Simulation summary

Task: estimate the r2SCAN result for Fe4Co3 in C2/m (remark: metallic, and in good metals electrons carry most of the heat).
Answer: bulk over shear modulus 1.79, longitudinal sound speed 6.42 km/s, transverse sound speed 3.63 km/s, mean sound speed 4.04 km/s, Debye temperature 533 K and minimum lattice thermal conductivity 1.5 W/(m K)

Task: estimate the r2SCAN result for CaY2Ni intermetallic in P4/mmm (remark: metallic, and in good metals electrons carry most of the heat).
Answer: bulk over shear modulus 2.13, longitudinal sound speed 4.13 km/s, transverse sound speed 2.22 km/s, mean sound speed 2.48 km/s, Debye temperature 243 K and minimum lattice thermal conductivity 0.52 W/(m K)

Task: estimate the r2SCAN+U result for the calcium iron fluoride CaFe3F9 in P2_1/m.
Answer: bulk over shear modulus 2.34, longitudinal sound speed 5.41 km/s, transverse sound speed 2.82 km/s, mean sound speed 3.16 km/s, Debye temperature 402 K and minimum lattice thermal conductivity 1.1 W/(m K)

Q: What does r2SCAN give for Ba4Ga5 intermetallic in P6_3/mmc (remark: metallic, and in good metals electrons carry most of the heat)?
A: The bulk over shear modulus is 1.30, the longitudinal sound speed is 3.36 km/s, the transverse sound speed is 2.07 km/s, the mean sound speed is 2.28 km/s, the Debye temperature is 218 K and the minimum lattice thermal conductivity is 0.43 W/(m K).

Task: estimate the r2SCAN+rVV10 result for Tl2MnGeTe4 in I-42m.
Answer: bulk over shear modulus 1.95, longitudinal sound speed 2.58 km/s, transverse sound speed 1.42 km/s, mean sound speed 1.59 km/s, Debye temperature 150 K and minimum lattice thermal conductivity 0.31 W/(m K)

Task: estimate the r2SCAN result for Mn2CoInC in P4/mmm (remark: metallic, and in good metals electrons carry most of the heat).
Answer: bulk over shear modulus 1.84, longitudinal sound speed 5.78 km/s, transverse sound speed 3.24 km/s, mean sound speed 3.61 km/s, Debye temperature 460 K and minimum lattice thermal conductivity 1.2 W/(m K)

Task: estimate the r2SCAN result for Nb2RhAu2 intermetallic in Immm (remark: metallic, and in good metals electrons carry most of the heat).
Answer: bulk over shear modulus 3.86, longitudinal sound speed 4.46 km/s, transverse sound speed 1.96 km/s, mean sound speed 2.21 km/s, Debye temperature 258 K and minimum lattice thermal conductivity 0.72 W/(m K)

Q: What does r2SCAN give for the lithium cadmium gallium sulfide LiCd2GaS4 in I-42m?
A: The bulk over shear modulus is 2.63, the longitudinal sound speed is 4.47 km/s, the transverse sound speed is 2.24 km/s, the mean sound speed is 2.52 km/s, the Debye temperature is 265 K and the minimum lattice thermal conductivity is 0.62 W/(m K).

Q: What does r2SCAN give for TaFe4Ga intermetallic in F-43m (remark: metallic, and in good metals electrons carry most of the heat)?
A: The bulk over shear modulus is 1.71, the longitudinal sound speed is 5.27 km/s, the transverse sound speed is 3.02 km/s, the mean sound speed is 3.36 km/s, the Debye temperature is 426 K and the minimum lattice thermal conductivity is 1.1 W/(m K).

Q: What does r2SCAN give for the copper silicide Cu3Si in Pm-3n (remark: metallic, and in good metals electrons carry most of the heat)?
A: The bulk over shear modulus is 4.32, the longitudinal sound speed is 5.28 km/s, the transverse sound speed is 2.22 km/s, the mean sound speed is 2.51 km/s, the Debye temperature is 328 K and the minimum lattice thermal conductivity is 1.0 W/(m K).

Q: What does r2SCAN+rVV10 give for tolbachite (CuCl2)?
A: The bulk over shear modulus is 1.84, the longitudinal sound speed is 3.36 km/s, the transverse sound speed is 1.88 km/s, the mean sound speed is 2.10 km/s, the Debye temperature is 226 K and the minimum lattice thermal conductivity is 0.52 W/(m K).

Q: What does r2SCAN+rVV10 give for C4H8CuN4O8 in C2/c?
A: The bulk over shear modulus is 2.03, the longitudinal sound speed is 4.68 km/s, the transverse sound speed is 2.55 km/s, the mean sound speed is 2.85 km/s, the Debye temperature is 405 K and the minimum lattice thermal conductivity is 1.2 W/(m K).

Q: What does r2SCAN give for the zirconium manganese silicide ZrMnSi2 in Pbam (remark: metallic, and in good metals electrons carry most of the heat)?
A: The bulk over shear modulus is 1.27, the longitudinal sound speed is 7.04 km/s, the transverse sound speed is 4.36 km/s, the mean sound speed is 4.81 km/s, the Debye temperature is 582 K and the minimum lattice thermal conductivity is 1.4 W/(m K).

Q: What does r2SCAN give for the bismuth ruthenium oxide Bi4Ru2O11 in P-1?
A: The bulk over shear modulus is 2.13, the longitudinal sound speed is 4.51 km/s, the transverse sound speed is 2.42 km/s, the mean sound speed is 2.70 km/s, the Debye temperature is 335 K and the minimum lattice thermal conductivity is 0.90 W/(m K).

Q: What does r2SCAN give for the barium lutetium zinc oxide Ba3Lu2Zn5O11 in F-43m?
A: The bulk over shear modulus is 2.34, the longitudinal sound speed is 4.98 km/s, the transverse sound speed is 2.60 km/s, the mean sound speed is 2.90 km/s, the Debye temperature is 355 K and the minimum lattice thermal conductivity is 0.95 W/(m K).

Q: What does r2SCAN give for La2CrO2Se2 in P-1?
A: The bulk over shear modulus is 2.13, the longitudinal sound speed is 4.53 km/s, the transverse sound speed is 2.43 km/s, the mean sound speed is 2.72 km/s, the Debye temperature is 297 K and the minimum lattice thermal conductivity is 0.71 W/(m K).